Simulation summary

compound, space group, method, result
ordered SnTe0.25S0.75, Pm-3m, r2SCAN+rVV10, cell volume per atom 26.3 Å3/atom
AIS, R3m, r2SCAN, shear modulus 18 GPa; elastic modulus 49 GPa
TiO(NO3)2, P21/c, r2SCAN+rVV10, theoretical E_gap 3.16 eV
CuK3Sb2, P2_1/c, r2SCAN, ΔEf -0.43 eV per atom